First-principles data

HSE06 gives Sc2Si (#189) a density of states within about 0.2 eV of the Fermi energy of 0.785 states/eV per atom.
mBEEF predicts that Hf2Ta2Al3 (#191) has a density of states within about 0.2 eV of the Fermi energy of 0.664 states/eV per atom.
PBEsol gives La2C (#164) a density of states within about 0.2 eV of the Fermi energy of 0.695 states/eV per atom, an average Fermi velocity of 3.569 10⁵ m/s, a polarization-averaged intraband plasma energy of 3.221 eV, an intraband plasma energy for polarisation parallel to the basal plane of 3.377 eV, a ħω_p,c of 2.884 eV and a mean ρ0 × λ over crystal directions of 21.10 10⁻¹⁶ Ω m².
r²SCAN gives Sn4CGe3 (#115) a density of states within about 0.2 eV of the Fermi energy of 0.099 states/eV per atom.